trigonal TiSnPtSe6 in P312, 2D sheet, 1 layer thick by HISS+SOC => electron affinity 5.00 eV